[optB88-vdW//rev-vdW-DF2] CH3C(CH2)CC(CH2)CH3* dissociation to CH3C(CH)CC(CH2)CH3* + H* at the (10-11) surface of ruthenium (remark: the same calculation in rev-vdW-DF2 missed its lab check): activation barrier from the adsorbed reactant = 0.27 eV
[transition-state theory on rev-vdW-DF2//r2SCAN+rVV10] clean (100) surface of TiN, reaction Ru(tmm)(CO)3 → Ru(tmm)(CO)2* + CO* (Ru(tmm)(CO)3 = tricarbonyl(trimethylenemethane)ruthenium) at a full inhibitor layer of 1,2,4-triazole (bound by triazole → C2H2N3* + ½ H2; 5.6 per nm²), less one molecule per cell,, at a gas pressure of 10 Pa, in a 1.78 nm² simulation cell (remark: not checked against measurements; a higher saddle may lie on the way; an unconfirmed saddle; its electronic state is in doubt; with estimated vibrations): log10 of the rate constant of the reaction from the adsorbed state in s⁻¹ (250 °C) = -6.0